Calculated properties

[r2SCAN] LaAgSn2 in Cmcm: heat of formation = -0.53 eV atom⁻¹
[r2SCAN] NH4Cu(HSeO3)2Cl in Pnma: heat of formation = -0.79 eV atom⁻¹